Calculated properties

Compound & Space group & Case & Functional & Remark & Result \\
\hline
CH3OH* decomposition to CH2OH* + H* over Ir(111) in the presence of coadsorbed ethylcyclopentadienyl (EtCp) at 1.9 nm⁻² & - & 1.61 nm² of surface per periodic cell & rev-vdW-DF2 & this method missed its lab check on clean surfaces' barriers; it binds differently on the clean surface; the clean surface's cell may differ in width & energy of the transition state less that on the clean surface, both relative to the gas 0.14 eV \\
diamond(111):H at full coverage (one H per topmost C atom) & - & ordered monolayer of the alkyne C20H38 (C-H* + R-C≡CH → C-CH=CHR*, R = octadecyl), Γ = 4.56 molecules nm⁻², 1/cell & rev-vdW-DF2 & not checked against measurements & reaction energy per molecule (from the uncoated surface and the gas, negative if favourable) -2.67 eV; reaction energy per area (from the uncoated surface and the gas, negative if favourable) -12.2 eV/nm² \\
gallium zinc oxide (amorphous, 2 Ga per 1 Zn) & - & Ga atom (bonded to 4 O; 1.89 Å from the defect) at an O vacancy (charge +2; the missing O was bonded to 3 Ga; nearest metals Ga at 1.9 Å, Ga at 1.9 Å, Ga at 2.1 Å, Ga at 3.2 Å and Zn at 3.5 Å) & LAK on r2SCAN geometries & such values missed their lab check; a learned potential made the glass; includes a lasting rearrangement of the glass & quadrupole coupling C_Q of ⁷¹Ga 12.3 MHz \\
cubic aluminium arsenide (AlAs) & No. 216 & stretched equally in all directions within (111), thickness unconstrained & r²SCAN & - & mean in-plane true stress (at 12% biaxial strain) 12.8 GPa; mean in-plane true stress (at 14% biaxial strain) 13.6 GPa; mean in-plane true stress (at 16% biaxial strain) 14.1 GPa; mean in-plane true stress (at 18% biaxial strain) 14.5 GPa; mean in-plane true stress (at 20% biaxial strain) 14.6 GPa; mean in-plane true stress (at 22% biaxial strain) 14.6 GPa \\
reaction HfBr4* + Si* → HfBr3* + SiBr* on Si-terminated HfSi(210) (axes b < c < a) & - & - & harmonic transition-state theory on RPBE//rev-vdW-DF2 & - & log10 of the forward rate constant in s⁻¹ (200 °C, per site at unit coverages) -1.8; log10 of the forward rate constant in s⁻¹ (300 °C, per site at unit coverages) 0.7; log10 of the forward rate constant in s⁻¹ (400 °C, per site at unit coverages) 2.4; log10 of the backward rate constant in s⁻¹ (300 °C, per site at unit coverages) 3.2 \\
MFM capacitor at V = 0 (film: Pca21 HfO2 (001), both electrodes: W (110)) & - & N = 8 cation planes, bcc W electrodes strained to the film lattice, abrupt monodomain model, P from the cubic (Fm-3m) fluorite reference, top interface modified by −1/2 O and +1/2 N per outermost cation, P toward the top interface & r2SCAN+rVV10 & not checked against measurements & out-of-plane electric field in the film (negative if it opposes the polarization) -2.0 MV/cm \\
amorphous SiO2 (4.1 OH/nm²) & - & etch step (*O)SiF3 + HF(g) + NH3(g) → *OH + NH3(g) + SiF4(g) (HF breaking the last Si-O back bond, with NH3 as the proton's relay; once the site has reacted with 2 HF), one Si at the site coordinated before the step to F at 1.57, 1.57 and 1.57 Å and O at 1.59 Å, 1.45 nm² simulation cell & rev-vdW-DF2//r2SCAN+rVV10 & not checked against measurements; one patch of a glass that a learned potential made; one site of one small amorphous model; the surface is metastable, as it has a lower form & desorption energy of both gaseous products 0.82 eV \\
Yb in place of Ga at the 180° domain wall on (21-30) in wurtzite GaN & - & an IDB* with a kink every 2½ cells, whose step moves those kinks, charge 0, one defect per 87 Å² of wall & r2SCAN on r2SCAN+rVV10 geometries & not checked against measurements & barrier for the wall to step through the defect (easier direction) 0.874 eV; barrier for the wall to step through the defect (harder direction) 0.886 eV; highest overall climb for the wall to pass the defect (easier direction) 1.242 eV; highest overall climb for the wall to pass the defect (harder direction) 1.312 eV; barrier for the same area of wall without the defect 1.135 eV \\
Si(100)-(2×1) slab with one NH2 at the same end of every dimer in a row and one H at the opposite end & - & Al atom (bonded to O and 2 C, and to N of the surface) of intact adsorbed AlMe2(OiPr), θ = 0.85 nm⁻² & r2SCAN on r2SCAN+rVV10 geometries & - & Bader charge of Al (ground state) 2.36 e; Bader charge of Al (with the core hole, counting its charge) 2.55 e; adsorbate's gain of Bader electrons with the core hole (which overstates the charge transfer) 0.18 \\
As3≡Ga• dangling bond near the Al2O3/In0.5Ga0.5As(110) interface & - & 1.2 Å into the In0.5Ga0.5As from interface 1, the upper (110) face of In0.5Ga0.5As against Al2O3, total charge 0, reaction: Ga-H → bare Ga + H on a nearby anion & RPBE & one path at one site in one model; not checked against measurements & forward barrier 2.16 eV; reverse barrier 0.73 eV; reaction energy (final less initial state) 1.43 eV \\
tin substituting for gallium near the interface of amorphous HfO2 on amorphous InGa3Zn2O8 & - & 1.2 angstroms inside the InGa3Zn2O8 (amorphous) from interface 1 & HSE & one site in one model; shallow levels aren't counted; includes a wider rearrangement of the stack & stable charge across the gap of amorphous InGa3Zn2O8 1 e \\
O-vacancy defect near the interface between HfO2 and GaAs(110) & - & depth 5.4 Å into a-HfO2 above interface 1, the upper GaAs(110) face, bonded to 3 Hf & TASK & one site in one model; a metastable level in HSE06; not converged with the cell's size; a lower structure may be missing; the same calculation in HSE06 missed its lab check & transition level above valence band of GaAs (+2/+1) 1.09 eV \\
4H-carborundum & - & rhenium dopant on a silicon site, 4H polytype, charge 0, spin 1/2, on the hexagonal site of Si, about Cs symmetry, nucleus: Re with 4 C at 2.00 to 2.01 Å, part of the defect and with the most spin & HSE & transition-metal guests' couplings missed their lab check; a mean over unlike nuclei or directions; the orbital term is left out, and may be large & axial ¹⁸⁷Re hyperfine coupling b (A∥ = a + 2b) 175 MHz \\
Ge(111) covered by 1 ML F (one per top Ge atom) & - & etch step (*Ge)3GeF + NH3(g) → (*Ge)3Ge(NH2) + HF(g) (NH3 replacing F), simulation cell with a 1.25 nm² cross-section parallel to the surface & ωB97M-V//r2SCAN+rVV10 & not checked against measurements & adsorption energy before reaction (negative if bound) -0.76 eV; reaction energy (from the separated reactants to the separated products) 0.17 eV; reaction energy (from the separated reactants to the adsorbed products, before desorption) -0.26 eV; desorption energy of the gaseous product 0.43 eV \\
WF6 adsorbed on (112)-oriented, Si-terminated tetragonal WSi2 after prior adsorption of 6.4 Cl atoms/nm² & - & 1.24 nm² of surface per periodic cell & RPBE//rev-vdW-DF2 & the same calculation in rev-vdW-DF2 missed its lab check on clean surfaces; the surface itself rearranges; the layer has a lower arrangement that the search missed; may include a further rebuilding of the surface & adsorption energy (negative if bound) 0.24 eV \\
amorphous Si2N2O surface bearing 1.7 NH2 groups, 3.4 OH groups and 3.4 NH groups per square nanometer & - & etch step (*NH)2(*O)Si(OH) + HF(g) + NH3(g) → (*NH)(*O)SiF(OH) + *NH2 + NH3(g) (HF breaking the Si-N back bond, with NH3 as the proton's relay), reacting Si: initial d(Si-O) = 1.62, 1.66 Å, d(Si-N) = 1.70, 1.73 Å, 1.73 Å bond broken, 1.18 nm² supercell & r2SCAN+rVV10 & this method missed its lab check on barriers; a higher saddle may lie on the way; its edge-sharing tetrahedra may be unusually reactive; one patch of a glass that a learned potential made; one site of one small amorphous model; the surface is metastable, as it has a lower form & transition-state energy (relative to the separated reactants) -0.68 eV; reverse barrier (from the adsorbed products) 0.81 eV \\